First-principles data

| Crystal | Symmetry | Functional | Result | experimental value |
|---|---|---|---|---|
| Li2BeF4 | Pbam | HSE06 | theoretical lowest direct bandgap 11.15 eV | - |
| Br₂HgSe₆ | C2/m, No. 12 | HSE06 | theoretical lowest direct bandgap 1.86 eV | - |
| B₃LiO₅ | P1, No. 1 | r2SCAN0 | theoretical lowest direct bandgap 9.98 eV; calculated density 2.79 g cm⁻³; energy above the convex hull of competing phases 74 meV atom⁻¹ | B3LiO5 (Pna21): band gap 7.75 eV (298 K, direct), density 2.47 g/cm³ (298 K) |
| HgAu2SiTe4 | I-4 | HSE06 | theoretical lowest direct bandgap 0.18 eV | - |
| Cl₂Sn | Fm-3m, No. 225 | HSE06 | theoretical lowest direct bandgap 4.55 eV | Cl2Sn (Pnma): band gap 3.9 eV |
| Ag4MgSnTe4 | R-3m | HSEsol | theoretical lowest direct bandgap 1.29 eV; calculated density 6.94 g cm⁻³; energy above the convex hull of competing phases 14 meV atom⁻¹ | - |
| Br₄Hf₃S₂Te₂ | C2/m, No. 12 | HSE06 | theoretical lowest direct bandgap 0.59 eV | - |
| Na2TiV2O8 | C2/m | r2SCAN+rVV10 | theoretical lowest direct bandgap 1.71 eV | - |
| Bi₂Ca₂Ra | Cmc2₁, No. 36 | HSE06 | theoretical lowest direct bandgap 1.12 eV | - |
| Au₂BaC₆CdN₆ | P1, No. 1 | PBEsol | theoretical lowest direct bandgap 2.14 eV | - |
| Ca₆F₂IN₃ | P-3m1, No. 164 | r2SCANh | theoretical lowest direct bandgap 2.80 eV; calculated density 3.51 g cm⁻³; energy above the convex hull of competing phases 30 meV atom⁻¹ | - |
| CuLi₂TaTe₄ | P222, No. 16 | r2SCAN+rVV10 | theoretical lowest direct bandgap 1.72 eV | - |
| Cs2Ag2ZrSe4 | C222 | HSEsol | theoretical lowest direct bandgap 3.12 eV; calculated density 5.29 g cm⁻³; energy above the convex hull of competing phases -23 meV atom⁻¹ | - |
| LiNiO₈ScV₂ | Cm, No. 8 | r2SCAN+U | theoretical lowest direct bandgap 3.26 eV | - |
| CaF₆U | P-6, No. 174 | r²SCAN | theoretical lowest direct bandgap 1.09 eV | - |
| CaGeMg₃N₄ | Cm, No. 8 | HSE06 | theoretical lowest direct bandgap 2.33 eV | - |